Computed values

| Crystal | Functional | Si-Br distance in the transition state (breaking bond) [Å] | Magnitude of the transition state's imaginary frequency (rigid slab) [cm-1] | Net Bader charge on the adsorbate in the transition state [e] | Zero-point correction to the forward barrier [eV] |
|---|---|---|---|---|---|
| elementary step SiBrCl* + * → SiCl* + Br* on Mo5Si3(110) with Si termination | rev-vdW-DF2 | 2.73 | 97 | -0.42 | -0.02 |